PET-MAD-S 1.6+D3(BJ) (machine-learned potential) gives ordered Cd$_{0.375}$Hg$_{0.25}$Zn$_{0.375}$S [P3m1] a C44 of 15.17 GPa, a Poisson's ratio (Voigt–Reuss–Hill average) of 0.371, a longitudinal sound speed in the polycrystalline material of 4.073 km/s, a transverse wave speed c$_T$ in a polycrystalline solid of 1.847 km/s and a Debye temperature from elastic wave velocities of 218.2 K.
PET-OMAD-S (machine-learned potential) gives tetragonal YPO$_4$ a C44 of 72.04 GPa, a Poisson's ratio (Voigt–Reuss–Hill average) of 0.301, a longitudinal sound speed in the polycrystalline material of 7.327 km/s, a transverse wave speed c$_T$ in a polycrystalline solid of 3.905 km/s and a Debye temperature from elastic wave velocities of 569.2 K.
PET-OMAD-S (machine-learned potential) gives IrIn$_6$ [P4/mmm] a C44 of 10.13 GPa, a Poisson's ratio (Voigt–Reuss–Hill average) of 0.379, a longitudinal sound speed in the polycrystalline material of 3.069 km/s, a transverse wave speed c$_T$ in a polycrystalline solid of 1.356 km/s and a Debye temperature from elastic wave velocities of 159.1 K.
MACE-MPA-0 (machine-learned potential) gives MoNi$_2$Ru [P4/mmm] a C44 of 146.4 GPa, a Poisson's ratio (Voigt–Reuss–Hill average) of 0.324, a longitudinal sound speed in the polycrystalline material of 6.038 km/s, a transverse wave speed c$_T$ in a polycrystalline solid of 3.082 km/s and a Debye temperature from elastic wave velocities of 438.1 K.